Calculated properties

At the PET-OMAD-S (machine-learned potential) level, rhombohedral BaLi₄Sb₂ (R-3m) shows an E_f of -0.79 eV per atom.
According to MACE-MPA-0 (machine-learned potential), orthorhombic BeCd₄STe₄ (Imm2) has an E_f of -0.43 eV per atom.
According to PET-OMat-S (machine-learned potential), tetragonal AlSeZr (P4/nmm) has an E_f of -0.87 eV per atom.
At the DFT (r2SCAN) level, monoclinic AgS₂Y (P2/m) shows an E_f of -1.58 eV per atom.
At the DFT (PBEsol) level, orthorhombic Ba₄OP₂ (Cmce) shows an E_f of -1.50 eV per atom.
According to DFT-LDA, hexagonal KPZn (P6₃/mmc) has an E_f of -0.49 eV per atom.
At the DFT (r2SCAN) level, monoclinic CdO₂Se₂Sr₂Zn (Cm) shows an E_f of -1.92 eV per atom.
At the BEEF-vdW level, monoclinic P₂SeVY₄ (P2/m) shows an E_f of -0.99 eV per atom.
According to DFT (PBEsol), hexagonal GeMoRu (P-6m2) has an E_f of -0.19 eV per atom.
According to vdW-DF, orthorhombic La₄RuZn (Cmmm) has an E_f of -0.11 eV per atom.
According to DFT (PBEsol), tetragonal BaFInSi (P4/nmm) has an E_f of -1.58 eV per atom.
According to SCAN, monoclinic GeMoSi (C2/m) (remark: doubtful: it includes the strain energy of another functional's geometry) has an E_f of -0.30 eV per atom.
According to DFT (PBEsol), orthorhombic AgBaGa₂In (Imm2) has an E_f of -0.40 eV per atom.
At the hybrid DFT (HSE06) level, tetragonal CuMoTi₂ (P4/mmm) shows an E_f of -0.10 eV per atom.
At the TPSS level, cubic IrMgMoRu (F-43m) shows an E_f of -0.05 eV per atom.
At the vdW-DF3-opt2 level, hexagonal dizirconium silicide (P6₃/mmc) shows an E_f of -0.63 eV per atom. As measured, Zr2Si (CuAl2 type, I4/mcm) has a formation enthalpy of -50 kcal/mol (298 K).
At the DFT-LDA level, tetragonal AgF₄H₂K (I422) shows an E_f of -1.95 eV per atom.
According to hybrid DFT (HSE06), orthorhombic Ge₂LaSc (Amm2) (remark: doubtful: it includes the strain energy of another functional's geometry) has an E_f of -0.81 eV per atom.
At the DFT (r2SCAN) level, tetragonal AgCdLiS₄Si (I-4) shows an E_f of -0.87 eV per atom.
According to DFT (r2SCAN), monoclinic Cs₂NaSe₃TaTe (Cm) has an E_f of -1.21 eV per atom.
According to DFT (PBEsol), trigonal Al₂Si₂Zr (P-3m1) has an E_f of -0.26 eV per atom.
According to hybrid DFT (HSE06), cubic Mg₂NSc₆ (Fm-3m) has an E_f of -0.48 eV per atom.
At the SOGGA level, tetragonal AgCuSiTe₄Zn (I-4) shows an E_f of -0.08 eV per atom.
According to MACE-MPA-0 (machine-learned potential), ScBiO3 (C2/m) has an E_f of -2.52 eV per atom.